Calculated properties

- Ru2Al3 (I4/mmm), dissolved V, rich limits set by the pure elements or spontaneous vacancies, ignoring other compounds: r2SCAN (remark: this method missed its lab check; this route is in doubt) equilibrium Ea for Ru-vacancy-assisted diffusion from the ground-state site, Ru-rich 7.92 eV, activation energy for Ru-vacancy-mediated diffusion at equilibrium under Al-rich conditions, referenced to the most stable site 3.70 eV
- RuTi (Pm3̄m), Re in solid solution, chemical potentials bounded by the elemental phases or spontaneous vacancy formation, competing compounds not considered: optB86b-vdW on r2SCAN geometries (remark: the same calculation in r2SCAN missed its lab check) equilibrium Ea for Ru-vacancy-assisted diffusion from the ground-state site, Ru-rich 7.06 eV, activation energy for Ru-vacancy-mediated diffusion at equilibrium under Ti-rich conditions, referenced to the most stable site 5.53 eV